Simulation summary

* La8N2P4BiSb [Amm2]: HSE06 electronic density of states near the Fermi level (within about 0.4 eV) 0.122 states/eV per atom
* Cu3InTiSe4 [P-43m]: SCAN volume per atom 24.0 A^3/atom
* YAgAl4Ge2 [No. 166], (11-20) facet, 8.4 Å film: HISS electronic density of states near the Fermi level (within about 0.2 eV) 0.245 states/eV per atom
* Sr2HfAlO6 [No. 225]: r2SCAN+D3(BJ) electronic density of states near the Fermi level (within about 0.4 eV) 0.503 states/eV per atom
* SrRu2P2 [I4/mmm], neutral B interstitial, 25-atom cell: HSE06 electronic density of states near the Fermi level (within about 0.4 eV) 0.235 states/eV per atom
* LaNi2Ga [No. 194], (10-10) facet, 3.6 Å film: HSE06 theoretical Eg 0.00 eV
* Ta3WCu4Al4 [No. 8]: r2SCAN-L electronic density of states near the Fermi level (within about 0.4 eV) 0.416 states/eV per atom
* Ti8Ta6Al [No. 148], (0001) facet, 11.2 Å film: r2SCAN+SOC work function φ 3.45 eV